DFT results

r2SCAN+U gives chromium(III) fluoride [R-3c] (evaluated at temperature T = 600 K) a lattice contribution to the thermal conductivity along a within one grain of size 100 nm of 6.1 W m-1 K-1, a b-axis κph within one 100 nm crystallite of 6.1 W m-1 K-1 and a κL along c in a single 100 nm grain of 9.5 W m-1 K-1.